Relaxed structures from a DFT study of N on O's site next to Zn on Sn's site in SnO2 (P42/mnm)

They can include metastable forms, forms that only their symmetry keeps from distorting, and reference structures, such as a clean host or a free molecule. Many lattices were held, and may come from another functional. Learned potentials proposed many of the starting structures, and made any amorphous part.

A supercell with the defect (1 N, 47 O, 23 Sn and 1 Zn atoms, charge +2, net moment 1 μB), relaxed in r2SCAN:
72
Lattice="0 0 -9.602 -9.5191 0 3.2007 4.7596 9.5191 0" pbc="T T T"
Sn -2.544 2.529 -8.006
O 0.912 3.786 -8.02
O -0.924 5.633 -7.973
Sn 2.304 7.128 -8
O 0.864 8.584 -7.995
O -8.286 1.507 -6.545
O -1.399 3.202 -6.462
O -3.224 1.397 -6.449
O -6.272 3.27 -6.412
Sn 0.035 4.735 -6.407
Sn -4.824 4.797 -6.376
O 1.459 6.23 -6.374
O -3.4 6.326 -6.38
O -1.45 8.052 -6.385
O 3.273 8.168 -6.45
Zn -4.582 8.458 -6.371
Sn -0.015 9.517 -6.412
O -5.709 0.939 -4.823
O -0.847 0.886 -4.773
Sn -2.335 2.341 -4.809
Sn -7.132 2.393 -4.788
O -3.837 3.803 -4.838
O 0.915 3.803 -4.817
O -0.939 5.621 -4.826
O -5.707 5.7 -4.779
Sn -2.319 7.119 -4.766
Sn 2.389 7.211 -4.796
O 0.922 8.637 -4.805
O -3.754 8.606 -4.684
Sn -4.758 0.011 -3.199
O -3.229 1.415 -3.174
O -8.121 1.457 -3.243
O -6.223 3.319 -3.213
O -1.448 3.284 -3.202
Sn 0.02 4.747 -3.221
Sn -4.744 4.767 -3.213
O -3.266 6.183 -3.192
O 1.457 6.23 -3.232
O -1.417 8.048 -3.175
O 3.283 8.142 -3.147
Sn -4.619 9.373 -3.079
O -5.662 0.963 -1.608
Sn -7.133 2.385 -1.629
Sn -2.421 2.454 -1.591
O -3.89 3.843 -1.587
O 0.921 3.824 -1.619
O -0.906 5.631 -1.617
O -5.66 5.781 -1.639
Sn -2.319 7.078 -1.585
Sn 2.302 7.139 -1.591
O 0.895 8.611 -1.604
O -3.774 8.511 -1.509
O -0.607 1.218 -1.438
N -0.063 1.082 -0.177
O -6.223 3.376 -0.06
Sn -4.765 -0.001 -0.002
O -8.017 1.445 -0.033
O -3.23 1.423 0.024
O -1.52 3.352 0.04
Sn -0.003 4.741 -0.005
Sn -4.813 4.866 -0.019
O -3.236 6.145 0.009
O 1.411 6.169 0.009
O -1.395 8.021 -0.009
O 3.121 8.078 0.018
Sn -4.676 9.483 0.063
Sn -7.102 2.446 1.509
O -3.743 8.537 1.538
O -5.685 0.97 1.6
O -3.961 3.891 1.612
O -5.726 5.726 1.616
Sn -2.314 7.113 1.589

A supercell with the defect (1 N, 47 O, 23 Sn and 1 Zn atoms, charge +2, net moment 1 μB), relaxed in HSE06:
72
Lattice="0 0 -9.602 -9.5191 0 3.2007 4.7596 9.5191 0" pbc="T T T"
Sn -2.561 2.542 -8.005
O 0.912 3.787 -8.015
O -0.924 5.629 -7.973
Sn 2.299 7.125 -7.996
O 0.868 8.594 -7.992
O -1.411 3.202 -6.463
Sn -4.778 -0.001 -6.411
O -3.232 1.41 -6.448
O -6.278 3.264 -6.411
Sn 0.031 4.734 -6.406
Sn -4.828 4.801 -6.372
O 1.456 6.233 -6.374
O -3.394 6.322 -6.377
O -1.454 8.051 -6.386
O 3.277 8.16 -6.441
Zn -4.583 8.455 -6.366
O -5.714 0.935 -4.822
O -0.842 0.879 -4.775
Sn -2.337 2.339 -4.809
Sn -7.128 2.399 -4.781
O -3.843 3.807 -4.836
O 0.914 3.804 -4.818
O -0.933 5.623 -4.825
O -5.712 5.691 -4.777
Sn -2.316 7.117 -4.765
Sn 2.385 7.211 -4.794
O 0.921 8.643 -4.804
O -3.76 8.592 -4.671
Sn -4.758 0.01 -3.197
O -3.232 1.424 -3.174
O -8.117 1.453 -3.244
O -6.222 3.315 -3.208
O -1.455 3.285 -3.205
Sn 0.02 4.746 -3.222
Sn -4.742 4.769 -3.212
O -3.263 6.184 -3.19
O 1.455 6.233 -3.229
O -1.415 8.043 -3.175
O 3.284 8.137 -3.149
Sn -4.609 9.361 -3.069
O -5.663 0.957 -1.609
Sn -7.133 2.383 -1.629
Sn -2.424 2.461 -1.591
O 0.926 3.833 -1.623
O -3.889 3.851 -1.585
O -0.906 5.623 -1.617
O -5.666 5.774 -1.638
Sn -2.312 7.073 -1.584
Sn 2.299 7.136 -1.59
O 0.899 8.617 -1.601
O -0.598 1.226 -1.452
O -3.764 8.51 -1.506
N -0.049 1.083 -0.213
O -6.22 3.37 -0.06
O -8.013 1.445 -0.035
O -3.234 1.436 0.026
O -1.518 3.343 0.043
Sn -0.001 4.737 -0.004
Sn -4.817 4.871 -0.02
O -3.238 6.148 0.008
O 1.403 6.171 0.012
O -1.393 8.016 -0.008
O 3.121 8.049 0.022
Sn -0.005 9.518 -0.001
Sn -4.67 9.477 0.059
Sn -7.101 2.449 1.504
O -3.75 8.525 1.53
O -5.686 0.967 1.598
O -3.968 3.902 1.614
O -5.73 5.719 1.616
Sn -2.314 7.111 1.588
O -8.304 1.527 3.038

A supercell with the defect (1 N, 47 O, 23 Sn and 1 Zn atoms, charge +2, net moment 1 μB), relaxed in PBEsol:
72
Lattice="0 0 -9.602 -9.5191 0 3.2007 4.7596 9.5191 0" pbc="T T T"
Sn -2.542 2.523 -8.006
O 0.905 3.782 -8.02
O -0.921 5.636 -7.972
Sn 2.303 7.124 -8.001
O 0.852 8.574 -7.996
O -8.283 1.504 -6.538
O -1.398 3.199 -6.462
O 3.264 8.175 -6.454
O -3.208 1.383 -6.448
O -6.275 3.274 -6.411
Sn 0.035 4.736 -6.407
Sn -4.821 4.797 -6.375
O 1.466 6.227 -6.371
O -3.405 6.333 -6.379
O -1.454 8.056 -6.385
Zn -4.597 8.47 -6.368
Sn -0.014 9.518 -6.412
O -5.701 0.943 -4.822
O -0.837 0.887 -4.775
Sn -2.332 2.339 -4.81
Sn -7.133 2.393 -4.789
O -3.84 3.797 -4.838
O 0.905 3.795 -4.817
O -0.941 5.62 -4.826
O -5.701 5.704 -4.779
Sn -2.321 7.123 -4.767
Sn 2.394 7.215 -4.797
O 0.917 8.633 -4.805
O -3.75 8.621 -4.696
Sn -4.758 0.012 -3.199
O -3.215 1.404 -3.174
O -8.119 1.458 -3.242
O -6.23 3.325 -3.214
O -1.45 3.283 -3.201
Sn 0.021 4.747 -3.221
Sn -4.741 4.765 -3.215
O -3.262 6.183 -3.194
O 1.465 6.225 -3.234
O -1.426 8.055 -3.174
O 3.276 8.146 -3.144
Sn -4.617 9.369 -3.082
O -5.65 0.974 -1.608
Sn -7.133 2.384 -1.63
Sn -2.424 2.452 -1.59
O -3.9 3.835 -1.585
O 0.914 3.818 -1.618
O -0.9 5.634 -1.618
O -5.648 5.789 -1.641
Sn -2.319 7.077 -1.585
Sn 2.3 7.137 -1.591
O 0.886 8.604 -1.603
O -3.783 8.502 -1.507
O -0.589 1.231 -1.429
N -0.056 1.072 -0.183
O -6.234 3.386 -0.062
Sn -4.766 0 -0.002
O -8.006 1.437 -0.032
O -3.214 1.408 0.024
O -1.526 3.356 0.04
Sn -0.004 4.739 -0.004
Sn -4.813 4.868 -0.018
O -3.225 6.135 0.011
O 1.42 6.16 0.008
O -1.403 8.026 -0.009
O 3.108 8.094 0.018
Sn -4.676 9.482 0.063
Sn -7.1 2.448 1.509
O -3.749 8.54 1.547
O -5.673 0.978 1.6
O -3.971 3.88 1.61
O -5.717 5.731 1.618
Sn -2.316 7.116 1.591

A supercell with the defect (1 N, 47 O, 23 Sn and 1 Zn atoms, charge +2, net moment 1 μB), relaxed in RPBE:
72
Lattice="0 0 -9.602 -9.5191 0 3.2007 4.7596 9.5191 0" pbc="T T T"
Sn -2.521 2.501 -8.01
O 0.883 3.756 -8.028
O -0.893 5.665 -7.971
Sn 2.305 7.127 -8.004
O 0.817 8.535 -7.997
O -3.166 1.342 -6.453
O -8.257 1.445 -6.522
O -1.393 3.204 -6.466
O 3.24 8.21 -6.463
O -6.287 3.297 -6.411
Sn 0.044 4.735 -6.408
Sn -4.812 4.789 -6.379
O 1.496 6.201 -6.37
O -3.381 6.309 -6.382
O -1.47 8.084 -6.383
Zn -4.608 8.43 -6.367
Sn -0.005 9.517 -6.412
O -0.822 0.913 -4.769
O -5.676 0.97 -4.824
Sn -2.326 2.341 -4.81
Sn -7.137 2.388 -4.795
O -3.849 3.771 -4.84
O 0.889 3.774 -4.814
O -0.927 5.636 -4.83
O -5.668 5.739 -4.785
Sn -2.316 7.129 -4.768
Sn 2.405 7.217 -4.797
O 0.899 8.602 -4.804
O -3.752 8.626 -4.696
Sn -4.755 0.015 -3.201
O -3.189 1.375 -3.176
O -8.115 1.453 -3.242
O -1.464 3.304 -3.197
O -6.253 3.356 -3.222
Sn -4.738 4.763 -3.217
Sn 0.024 4.75 -3.221
O -3.239 6.157 -3.197
O 1.493 6.2 -3.236
O -1.447 8.085 -3.173
O 3.257 8.176 -3.14
Sn -4.63 9.384 -3.09
O -5.622 1.009 -1.609
Sn -7.13 2.39 -1.631
Sn -2.422 2.441 -1.59
O -3.924 3.8 -1.587
O 0.892 3.789 -1.614
O -0.87 5.674 -1.62
O -5.616 5.817 -1.641
Sn -2.325 7.084 -1.587
Sn 2.303 7.141 -1.591
O 0.858 8.575 -1.606
O -3.818 8.479 -1.513
O -0.593 1.229 -1.41
N -0.075 1.112 -0.135
O -6.257 3.415 -0.057
Sn -4.764 0.003 -0.002
O -7.988 1.415 -0.032
O -3.178 1.367 0.026
O -1.558 3.394 0.032
Sn -0.006 4.743 -0.007
Sn -4.804 4.864 -0.016
O -3.197 6.108 0.012
O 1.46 6.126 0.006
O -1.428 8.06 -0.015
O 3.068 8.157 0.018
Sn -4.679 9.486 0.067
Sn -7.102 2.443 1.514
O -3.755 8.533 1.546
O -5.649 1.004 1.603
O -3.981 3.839 1.61
O -5.681 5.767 1.619
Sn -2.308 7.122 1.589
